- Bi2InK3 (No. 72): r²SCAN+rVV10 density 4.40 g/cm³, energy above competing phases 8 meV/atom, cohesive energy 2.23 eV/atom
- YLaSbTe (No. 160): r²SCAN+rVV10 density 6.23 g/cm³, energy above competing phases 13 meV/atom, cohesive energy 5.08 eV/atom, states at Fermi level 0.42 per eV per atom
- Nb3ScO6 (No. 189): r2SCAN meta-GGA density 5.81 g/cm³, energy above competing phases 17 meV/atom, cohesive energy 6.97 eV/atom
- Cr7Cs6Te10 (No. 38): r2SCAN meta-GGA density 4.62 g/cm³, energy above competing phases 11 meV/atom, cohesive energy 2.98 eV/atom
- RhFe3 (No. 139): revTPSS density 9.52 g/cm³, states at Fermi level 0.71 per eV per atom
- CdMnO3 (Pnma): r²SCAN+U density 6.94 g/cm³, energy above competing phases 83 meV/atom
- CuBS2 (No. 161): r²SCAN+rVV10 density 3.31 g/cm³, energy above competing phases 137 meV/atom, cohesive energy 4.46 eV/atom
- NO2B2F7 (No. 15): r²SCAN+rVV10 density 2.21 g/cm³, cohesive energy 4.66 eV/atom
- AlCrO2(OH)2 (Pm): r²SCAN+U density 4.05 g/cm³, energy above competing phases 19 meV/atom
- Hg2O (P3121): r²SCAN+D4 density 12.06 g/cm³, energy above competing phases 8 meV/atom
- Sn3La2Pb3S12 (No. 26): r²SCAN+rVV10 density 5.72 g/cm³, energy above competing phases 16 meV/atom, cohesive energy 4.33 eV/atom; vs measured: Sn3La2Pb3S12 (orthorhombic): density = 5.821 g/cm³ (calculated from lattice parameters)
- CuAu-ordered Ga2SbAs (P-4m2): r²SCAN+rVV10 density 5.49 g/cm³, energy above competing phases 35 meV/atom, cohesive energy 3.27 eV/atom
- Zn2CuSr (No. 166): DFT (PBEsol) density 5.56 g/cm³, states at Fermi level 0.52 per eV per atom
- V2PbBaO7 (No. 14): r²SCAN+rVV10 density 5.52 g/cm³, energy above competing phases 17 meV/atom, cohesive energy 5.84 eV/atom
- BeOsSi (No. 107): r²SCAN+rVV10 density 11.20 g/cm³, energy above competing phases 6 meV/atom, cohesive energy 6.27 eV/atom
- Li4Cu2Te3 (P-3m1): r²SCAN+D4 density 4.81 g/cm³, energy above competing phases 74 meV/atom